Computed values

Q: What does r²SCAN+rVV10 give for the reaction Sn(NMe2)4 → Sn(NMe2)3* + NMe2* (dissociative adsorption) on bare p(2×2)-reconstructed Si(100) with tilted dimers (slab area 1.18 nm² per cell) (remark: not checked against measurements)?
A: The adsorption energy before reaction (negative if bound) is -1.83 eV, the reaction energy (from the separated reactants to the product) is -5.24 eV and the reaction energy (from the separated reactants to the product, at the best site found) is -5.59 eV.

Task: estimate the r²SCAN+rVV10 result for the etch step (*Ge)(*GeH)GeCl2 + HCl(g) → (*Ge)GeCl3 + *GeH2 (HCl breaking the Ge-Ge chain bond; once the site has reacted with 1 HCl) on Ge(110), with one H on each top Ge atom (1.36 nm² cell) (remark: not checked against measurements).
Answer: adsorption energy before reaction (negative if bound) -0.30 eV and reaction energy (from the separated reactants to the product, at the best site found) 0.66 eV